Computed values

According to r2SCAN+rVV10, the etch step (*Si)(*SiH)2SiCl + HCl(g) → (*Si)(*SiH)SiCl2 + *SiH2 (HCl breaking the Si-Si chain bond) on H-terminated Si(110) (one H per surface Si atom) (cell area 1.25 nm²) (remark: this method missed its lab check on barriers) has an activation barrier (from the adsorbed state) of 2.01 eV, a transition-state energy (relative to the separated reactants) of 1.82 eV and a reverse barrier of 0.96 eV. According to HSE06-D3(BJ)//r2SCAN+rVV10, the etch step (*O)3Si(OH) + HF(g) + MeOH(g) → (*O)3SiF + CH3OH(g) + H2O(g) (HF replacing OH, with MeOH as the proton's relay) on hydroxylated α-cristobalite SiO₂(101) with 4.9 single silanols per nm² (1.63 nm² supercell) (remark: r2SCAN+rVV10 missed its lab check on barriers) has an activation barrier (from the adsorbed state) of 1.01 eV, a transition-state energy (relative to the separated reactants) of -0.35 eV, a reverse barrier (from the adsorbed products) of 1.02 eV and an overall barrier (largest rise from any state to a later one, desorption included) of 1.06 eV.